Computed values

According to PBEsol, a substitutional hafnium impurity at the tantalum site (Hf_{Ta}) (site 1 of 2) in TaIr in Pmma, No. 51 (1 of 12 replaced) has a substitution energy of -0.25 eV.
At the PBEsol level, NbCo2Ni(0001) surface in R-3m, No. 166 (slab thickness = 6.2 Å) shows an E_surf of 3.09 J/m2.
At the HSE06+D3(BJ) level, a sheet of NbMn2S6 in C2/m, No. 12 (2 monolayers) shows a maximum local spin moment of 3.470 Bohr magnetons.
At the PBEsol level, the (001) surface of CdAs2 in P41212 (10.3 Å film) shows an electron affinity of 3.56 eV.
According to r²SCAN+rVV10, a neutral Pd interstitial in Sr2PdIn2Sn4 in I4/mmm (36-atom cell, from the pure elements) has a formation enthalpy of 0.04 eV.
At the r2SCAN level, Y5PdTe4(100) surface in I4/m, No. 87 (slab thickness = 9.5 Å) shows an E_surf of 0.87 J/m2.
At the r2SCAN level, the (010) surface of RbO2F2 in C2/m (8.8 Å film) shows an electron affinity of 5.41 eV.
According to HSE06, FrK2NbO4 in I-42m, No. 121 has a theoretical energy band gap of 5.08 eV.
According to r2SCAN, BaPdInSn2(100) surface in I4mm, No. 107 (slab thickness = 9.7 Å) has a density of electronic states g(E) within roughly 0.2 eV on either side of the Fermi level of 0.547 states/eV per atom.
According to r2SCAN, a substitutional aluminum impurity at the nickel site (Al_{Ni}) in MoRu2Ni in P4/mmm, No. 123 (1 of 8 replaced) has a cell length a of 3.840 Å, a lattice parameter c of 3.622 Å, an average distance from the impurity site to the 12 nearest atoms of 2.707 Å and a per-atom volume change ΔV/V0 of 0.971 %.
According to HSE06, neutral lead on the tellurium site (Pb_{Te}) (site 1 of 2) in Pb3SSeTe in P3m1, No. 156 (36 atoms per supercell) (remark: doubtful: the moment doesn't fit the electron count, so bands are partly filled on this k-mesh) has a theoretical energy gap between occupied and unoccupied states of 0.000 eV, a total spin magnetic moment of the cell of 1 Bohr magnetons and a maximum local spin moment of 0.173 Bohr magnetons.
At the r²SCAN+SOC level, the (001) surface of La2GaTe in Cmcm (17.4 Å film) shows a density of electronic states g(E) within roughly 0.2 eV on either side of the Fermi level of 0.693 states/eV per atom.